Simulation summary

NaDySe2 (R-3m, rhombohedral), (10-11)-oriented surface, a half-occupied layer of Na termination above Se, from the bulk band edges / HSE06 (remark: 4f levels left out) / electron affinity (EA): 2.84 eV
antifluorite rubidium monoxide, (111)-oriented surface, Rb termination above O, from the bulk band edges / r2SCAN+rVV10 (remark: The ionisation energy lies outside the usual range, so it may be wrong) / electron affinity (EA): -0.05 eV
V2Ru (I4/mmm, tetragonal), (103)-oriented surface, V2Ru termination above V2Ru / r2SCAN / work function Φ: 4.67 eV
telluropalladinite (Pd9Te4), (001)-oriented surface, Te termination above Pd4Te / r2SCAN / E_surf: 0.76 J/m²
La3Bi5O12 (I-43m, cubic), (211)-oriented surface, La2Bi2O termination above O, from the bulk band edges / HSE06 / VBM depth below vacuum: 5.58 eV
La3SbS6 (Cmc21), Sb on La's site, site 8b at 0.19 0.4 0.08 / r2SCAN+rVV10 with HSE06 band edges (remark: further charges may be stable) / trap level E_t − E_v (+2/+1): 0.23 eV / trap depth E_c − E_t (+2/+1): 1.75 eV / trap level E_t − E_v (+1/0): 0.29 eV / trap depth E_c − E_t (+1/0): 1.70 eV
NiMgGeO4 (Fd-3m), random alloy / r2SCAN+U / mean absolute spin magnetic moment within Ni atomic spheres: 1.69 μB
ThNBr (P4/nmm), Th vacancy / r2SCAN+rVV10 with HSE06 band edges / number of singly occupied orbitals in the +2 charge state: 0.00 / number of singly occupied orbitals in the +1 charge state: 1 / number of singly occupied orbitals in the -4 charge state: 0.00
CrN (P-6m2), (10-11) surface, ending in Cr over N / r2SCAN / work function Φ: 3.47 eV
chalcopyrite magnesium silicon phosphide (I-42d, tetragonal), P antisite on the Si site, in the growth regime where the defect forms most readily / r2SCAN with HSE06 band edges (remark: further charges may be stable) / E_form (E_F at midgap): 0.69 eV
MgTi1.5Cr0.5O4 (P1), random alloy / HSE06 / computed energy band gap: 2.15 eV
YVB4 (Pbam, orthorhombic), (211)-oriented surface, YVB4 termination above YVB4 / r2SCAN / work function Φ: 3.90 eV